{"compound": "a-In–Ga–Zn–O with cation ratio In:Ga:Zn = 1:3:2", "system": "In atom (with a share of the trapped electrons; neighbours O at 2.12, 2.18, 2.38 and 2.42 Å; nearest metal Ga at 2.64 Å; 2.2 Å from the defect) at an O vacancy holding one H (charge -1; as H on metal; the missing O was bonded to 1 In and 3 Ga; nearest metals Ga at 1.8 Å, Ga at 2.2 Å, In at 2.2 Å, Ga at 2.4 Å and Ga at 3.0 Å)", "method": "LAK on r2SCAN geometries", "remark": "such values missed their lab check, which had only other elements; a learned potential made the glass; metals trap two of the electrons, and in HSE06 such forms are almost never as stable as charge +1; includes a lasting rearrangement of the glass", "quadrupole coupling constant C_Q of ¹¹⁵In [MHz]": -319, "EFG asymmetry parameter η": 0.66}
{"compound": "hydroxylated m-ZrO₂(-111) with 4.5 bridging OH/nm²", "system": "reaction C3H9OSi* + H2O → C3H10OSi + OH* at a full inhibitor layer of (dimethylamino)trimethylsilane (bound by SiMe3(NMe2) + H* → SiC3H9* + C2H7N; 3.0 per nm²), slab cell with a surface area of 1.33 nm²", "method": "r2SCAN+rVV10", "product-state length of the newly formed O–Zr bond [Å]": 2.04}
{"compound": "hydrolytic Si–N scission by liquid H2O in a Si(NH₂)(OH)₂-N(SiH₃)₂ cluster representing silicon nitride", "system": "pure water, 3 explicit water molecules added, via the associative pathway", "method": "PBE0-D3(BJ)/SMD//B3LYP-D4", "remark": "this method missed its lab check; the change with temperature is unreliable; ωB97M-V's Si-N barriers are far below those from measured etch rates", "log10 of the Eyring rate constant per bond (s⁻¹) in pure water at 80 °C": 3.4, "log10 of the Eyring rate constant per bond (s⁻¹) in pure water at 160 °C": 3.3}
{"compound": "H-transfer step from adsorbed CH₃C(C)(CH₃)NH₂ to the Co(0001) surface, CH₃C(C)(CH₃)NH₂* → CH₃C(C)(CH₂)NH₂* + H*", "method": "rev-vdW-DF2", "remark": "the barrier may be too low, as DFT didn't follow the whole path", "d_TS(C-H), breaking bond [Å]": 1.61, "abs(ν_imag) at the TS, rigid slab [cm⁻¹]": 696, "total net Bader charge of the adsorbed species in the TS geometry [e]": -0.66, "change in forward activation energy on including zero-point energy [eV]": -0.17}
{"compound": "cubic Y2O3", "space_group": "Ia-3", "system": "B on O's site, with the pure elements as reservoirs", "method": "HSE", "remark": "an unsure finite-size correction; not checked against measurements", "E_f(q = +5, E_F = E_VBM) [eV]": -8.37}
{"compound": "H-loss step CH₂NH₂* → CHNH₂* + H* on the ScSi(010) slab (Sc/Si-terminated, bulk cell edges c < a < b)", "method": "optB88-vdW//rev-vdW-DF2", "remark": "the same calculation in rev-vdW-DF2 missed its lab check", "energy barrier for the surface reaction from the adsorbed initial state [eV]": 1.63}
{"compound": "gas-phase reaction NiCl2(PH3) → NiCl2 + PH3", "method": "ωB97M(2)//PBE0-D3(BJ)", "remark": "this method missed its lab check; a ground state's spin is unsure", "bond-breaking enthalpy at 298 K [kJ mol⁻¹]": 86.3}
{"compound": "p(2×1)-O/Mo(110) (0.5 ML, threefold hollow)", "system": "O atom (in CH3O3S; bonded to S; accepting an H bond from O) of reacted MeSO3H (split into CH3O3S (on Mo) and H (on O)), at a coverage of 0.89/nm²", "method": "RPBE ΔSCF on r2SCAN+rVV10 geometries", "remark": "not checked against measurements; other products may be lower", "core-level O 1s binding-energy shift (relative to O bonded to S in gaseous MeSO3H, after adding the adsorbate-free surface's work function) [eV]": -1.06}
{"compound": "Ru", "space_group": "P63/mmc", "system": "in shear on (11-22) along [11-2-3], other stresses relaxed", "method": "r²SCAN", "E_strain at shear strain γ = 19.2% [meV/atom]": 260.6, "E_strain at shear strain γ = 21% [meV/atom]": 292.3}
{"compound": "monoclinic HfO2", "space_group": "P21/c", "system": "Hg on Hf's site, net spin 1 μB at charge -3 and 0 μB at charge -4, in a metastable form at charge -3", "method": "HSE", "remark": "one charge is never the lowest (negative U); it has rearranged away from the named sites", "(3-/4-) transition level above the valence band [eV]": 3.89, "(3-/4-) transition level below the conduction band [eV]": 1.83}
{"compound": "a-SiO₂ functionalized with OH at 4.1 groups/nm²", "system": "C atom (in a molecule with no bond to the surface; bonded to 3 H and S) of intact adsorbed MeSO3H, at a coverage of 0.69/nm²", "method": "r2SCAN+rVV10", "remark": "one small patch, and a learned potential made the glass; the surface is metastable, as it has a lower form", "C–H bond length [Å]": 1.09, "C–S bond length [Å]": 1.76, "height relative to the topmost heavy atom of the surface before adsorption [Å]": -2.3}
{"compound": "the aqueous equilibrium [Co(H2O)6]²⁺ + CO3²⁻ ⇌ [Co(CO3)(H2O)4] + 2 H2O", "system": "ligand, in any protonation state: carbonate", "method": "r2SCAN-D4/SMD//B3LYP-D4 with 12 explicit outer waters", "remark": "the same calculation in ωB97M-V/SMD missed its lab check; the method's mean absolute error on like measurements is 1.9 log units", "log10 of the stability constant at 25 °C": 9.2}